(101) surface of α-cristobalite SiO2 with 4.9 Q³ silanols/nm², band of the symmetric N-C stretch of CH3 bonded to N (one mode per cell) at the reacting site after the step O-Hf(C5H5)(NMe2)2* → O-HfH(C5H5)(NMe2)* + MeN=CH2 (earlier: HfCp(NMe2)3 binds at O-H and loses NMe2 as HNMe2), 1.6 nm² cell by GGA-PBEsol (remark: not checked against measurements; the product may have lower forms) => infrared intensity (per cell, field normal to the surface) 15 km/mol
NH2/NH-terminated β-Si3N4(0001) (6.0 NH2 nm⁻², 6.0 NH nm⁻²), band of the bend of CH bonded to two C and Ru (mixed with the C-C stretch of CH2 bonded to two C; the 7th highest in wavenumber of 7 such; 3 modes per cell) at the reacting site after the step Ru(chd)(CO)3 → Ru(chd)(CO)2* + CO (chd = 1,3-cyclohexadiene), 1.5 nm² cell by rev-vdW-DF2 (remark: not checked against measurements; the product may have lower forms) => infrared intensity (per cell, field normal to the surface) 33 km/mol
H-passivated Si(100)-2×1 surface made up of H–Si–Si–H dimers, band of the C-H stretch of CH bonded to two C and Ru (5 modes per cell) at the reacting site after the step Si-H* + RuCp2 → Si-Ru(C5H5)* + CpH, 1.2 nm² cell by rev-vdW-DF2 (remark: not checked against measurements; the product may have lower forms) => infrared intensity (per cell, field normal to the surface) 0.5 km/mol
amorphous InGaZnO4 with 6.9 OH per nm², band of the O-H stretch of OH bonded to two Zn (one mode per cell) at the reacting site before the step O-H* + MoO2Cl2 → O-MoO2Cl* + HCl, 1.2 nm² cell by GGA-PBEsol (remark: not checked against measurements; one small patch, and a learned potential made the glass) => infrared intensity (per cell, field normal to the surface) 15 km/mol